First-principles data

MACE-MPA-0 (machine-learned potential) gives Zn3Ta2O8 (C2/c, no. 15) a formation energy of -2.4 eV per atom.